{"formula": "Si–C bond cleavage by aqueous HF2⁻ in the low-k organosilicate cluster model Si(OSiH3)3-CH3", "case": "3 further explicit waters, etchant at 1 mol/L, associative path", "xc": "LC-ωPBE-D3(BJ)/SMD//B3LYP-D4", "remark": "this method missed its lab check", "overall free-energy barrier ΔG‡ (25 °C, largest climb from the reactants or any earlier minimum) [kJ/mol]": 167.6, "common logarithm of the transition-state theory (TST) rate per bond per second in 1 molar etchant at 25 °C": -16.6}
{"formula": "aqueous cleavage of the Si-O bond of Si(OH)-O at a corner of the cube Si8O12, whose other corners bear H (a cluster model of SiO2) by HF2⁻", "case": "3 further explicit waters, etchant at 1 mol/L, associative path", "xc": "r2SCAN-D4/SMD//B3LYP-D4", "remark": "this method missed its lab check", "overall free-energy barrier ΔG‡ (25 °C, largest climb from the reactants or any earlier minimum) [kJ/mol]": 45.8, "common logarithm of the transition-state theory (TST) rate per bond per second in 1 molar etchant at 25 °C": 4.8}